HSE06 predicts that PbSWO6 (space group P3) (on the lattice of BaSWO6) has a lowest optical phonon at the zone centre (negative if imaginary) of 45.54 cm⁻¹.

PBEsol gives Ga$_5$P$_4$Sb (space group Imm2) ((100) in-plane biaxial strain of +0.5%) an energy relative to the unstrained cell of 0.560 meV/atom and a mean in-plane stress, positive in tension of 0.828 GPa.

PET-MAD-S 1.6 (machine-learned potential) gives Cs$_2$MgI$_2$Cl$_2$ (space group I4/mmm) (uniaxial strain ε = -0.75% along [100]) a volume of 37 Å³ per atom.

PBEsol gives PtCu (space group Pm$\bar{3}$m) (remark: without LO-TO splitting) a highest zone-center phonon frequency of 220 cm⁻¹.

PET-MAD-S 1.6 (machine-learned potential) predicts that B$_2$AsSb (space group R3m) ((0001) in-plane biaxial strain of +2.4%) has an energy relative to the unstrained cell of 15.80 meV/atom and a mean in-plane stress, positive in tension of 6.425 GPa.

HSE06 predicts that SrAl2O4 (space group P6322) (on the lattice of BaAl2O4) (remark: without LO-TO splitting) has a highest zone-center phonon frequency of 972 cm⁻¹.

r²SCAN predicts that FrPdO$_2$ (space group Cmcm) has a density of states within about 0.2 eV of the Fermi level of 0.675 states/eV per atom.

r2SCAN+rVV10 predicts that CaNiZn$_4$ (space group P$\bar{6}$m2) has a volume of 16 Å³ per atom.

GFN1-xTB (tight binding) predicts that WMo$_2$S$_5$Te (space group P3m1) ((0001) in-plane biaxial strain of -0.5%) (remark: doubtful: it relaxed to a cell whose proportions differ from the given one's by over 8%) has an energy relative to the unstrained cell of 0.594 meV/atom and a mean in-plane stress, positive in tension of -1.097 GPa.

r²SCAN gives Be2SeTe (space group I-42d) a formation energy of -0.7 eV per atom.

r²SCAN gives 2H-CuAlO2 (space group P63/mmc) (-2% biaxial strain in the (11-20) plane) a strain normal to the (11-20) plane of 1.172 %.

r²SCAN gives Mg$_2$SeS (space group P4/nmm) (periodic 4/4 multilayer) a volume of 19 Å³ per atom.

evGW@r2SCAN predicts that RbGaAsH (space group P3m1) (in the RbAlAsH lattice) has a computed smallest direct gap of 2.241 eV.

PBEsol predicts that Al$_6$As$_5$Sb (space group Pmm2) has a volume of 24 Å³ per atom.

BEEF-vdW gives La$_4$Ga$_2$Si$_3$Ge$_3$ (space group C2) a density of states within about 0.4 eV of the Fermi level of 0.456 states/eV per atom.

LDA gives Ta$_3$IrGa$_5$ (space group P$\bar{6}$2m) a density of states within about 0.2 eV of the Fermi level of 0.692 states/eV per atom.